Simulation summary

HSE06 run on Ca₃FeN₃ (Cmcm, orthorhombic) finished: net magnetization = 0.4 μB/atom
r²SCAN run on RuRhCoAl(11-20) slab (P3m1, trigonal), 4.1 Å film finished: net magnetization = 0.9 μB/atom
r2SCAN+rVV10 run on hexagonal Laves phase HfFe₂(10-10) slab, 8.4 Å film finished: net magnetization = 1.4 μB/atom
HISS run on Pt₂NiAg(11-20) slab (R-3m, rhombohedral), 4.1 Å film (remark: doubtful: the run may have ended in a false, metastable or unconverged electronic or spin state) finished: net magnetization = 0.5 μB/atom
HSE06 run on Co2Al3 (R-3m), (10-11) surface, 7.1 Å film finished: net magnetization = 0.6 μB/atom
PBEsol run on La₃Cr₂N₆ (I4/mmm, tetragonal) (remark: doubtful) finished: net magnetization = 0.0 μB/atom
HSE06 run on NaBa2RuO6, (110) film, about 12 Å thick, with S for the outermost O finished: net magnetization = 0.2 μB/atom
HSEsol run on TmFe4Si2 (P42/mnm) finished: net magnetization = 1.7 μB/atom
HISS run on Mn₆Fe₆CoNi₂ (Cm, monoclinic) finished: net magnetization = 2.0 μB/atom
r2SCAN+rVV10 run on BaSrCrO₄(110) slab (P2₁/m, monoclinic), 8.0 Å film finished: net magnetization = 0.3 μB/atom
BEEF-vdW run on CoCu₆ (R-3m, rhombohedral) finished: net magnetization = 0.2 μB/atom
r²SCAN run on Mn₄GaC₂As(11-20) slab (P-6m2, hexagonal), 4.4 Å film finished: net magnetization = 1.3 μB/atom
PBEsol run on V₃Mn₂Fe(110) slab (P4/mmm, tetragonal), 8.0 Å film finished: net magnetization = 0.0 μB/atom
HISS run on Na3SbCo2O6 (C2/m), (010) surface, 4.5 Å film finished: net magnetization = 0.5 μB/atom
PBEsol run on Rh₂Co(10-10) slab (P-3m1, trigonal), 9.1 Å film finished: net magnetization = 0.6 μB/atom
HSE06 run on BaIrGeO₆(11-20) slab (P312, trigonal), 7.7 Å film (remark: not the ground state) finished: net magnetization = 0.2 μB/atom